With r2SCAN+rVV10, we obtain for ZnS2O6F2 [#147] a distance to the next valence band of 0.02 eV.